DFT results

compound	symmetry	functional	result	measured
Ca2Mn2AsCl5	R-3m	r²SCAN+U+rVV10	calculated lowest direct bandgap 1.82 eV	-
beta-GaO(OH)	-	r²SCAN	calculated density 5.39 g/cc; decomposition energy (negative if stable) 14 meV per atom	GaO(OH) (phase not stated): density 5.23 g/cm³ (orthorhombic)
RbPaS₃	I4/mcm, #140	r²SCAN	calculated density 4.73 g/cc; crystal binding energy relative to isolated atoms 5.02 eV atom⁻¹	-
MoMn₂FeAs₂	P-4m2, #115	r²SCAN	volume 15 Å³ per atom	-
CuHg₂InTe₄	I-42m, #121	r²SCAN+rVV10	E_f -0.2 eV atom⁻¹	-
MgNi₂Sb₂	P3m1, #156	the learned potential PET-OMATPES, at its own relaxed structure and not DFT's	average atomic volume at the MLIP-relaxed geometry 17.82 Å³ per atom; MLFF formation energy at the MLFF-optimized geometry -0.174 eV atom⁻¹; distance to the convex hull for the structure optimised solely with a machine-learnt potential 193 meV per atom	-
NbV₄C₄	I4/m, #87	PBEsol	magnetic moment 0.0 μB per atom	-
GaI₂Br	P2₁/c, #14	r²SCAN+D4	lattice energy (E_latt) 101.2 kJ mol⁻¹	-